Calculated properties

Calculations on brittle cleavage along a (10-10) sheet of Bi solutes occupying N lattice sites in aluminum nitride (P63mc, #186) (hexagonal wurtzite, bismuth sheet concentration 1.62 atoms per nm² or 1 for every 4 primitive 2D cells, uncharged cell, split between atomic planes spaced 1.79 Å, each surface exposing both Al and N) with r2SCAN+rVV10 on r2SCAN geometries (remark: not checked against measurements) yield a change in the work of rigid separation from the pure host value, per bismuth atom of -4.12 eV, a rigid-block cohesive strength estimated at the separation of maximum traction in r2SCAN of 39.3 GPa and a relative change in peak traction compared with the pure crystal, estimated at the r2SCAN peak opening of -13.4 %.

With r2SCAN+rVV10 on r2SCAN geometries, we obtain for cleavage through a sheet of Bi on Mo sites in the (100) plane of Mo (Im-3m) (2.52 Bi per nm² or 1 per 4 primitive cells of the plane, neutral cell, cut between atomic planes 1.58 Å apart) (remark: not checked against measurements; r2SCAN probably overstates the clean faces' magnetism) a change in the work of rigid separation from the pure host value, per bismuth atom of -3.98 eV, a rigid-block cohesive strength estimated at the separation of maximum traction in r2SCAN of 35.4 GPa and a relative change in peak traction compared with the pure crystal, estimated at the r2SCAN peak opening of -20.5 %.